DFT results

[MACE-MPA-0 (machine-learned potential)] CoGa2(010) surface (space group Fddd), 6.5 Å film: surface energy γ = 1.33 J/m2
[DFT (r2SCAN)] InLaSe3Zn (space group P2_1/m): calculated E_gap = 1.30 eV
[HISS] Br4Cl2ReTl2 (space group C2/m) (remark: not the ground state): maximum local spin moment = 2.184 Bohr magnetons
[MACE-MPA-0 (machine-learned potential)] Ni3AuSn6 (space group R-3m): volume per atom = 20.6 Å3/atom